Within DD-RSH-CAM, Nb on Bi's site in rhombohedral Bi2Te3 (R-3m) is found to have a distance from the Nb atom to its nearest neighbour, Te (charge -1) of 2.89 Å and a displacement of the Nb atom from the lattice site (charge -1) of 0.20 Å.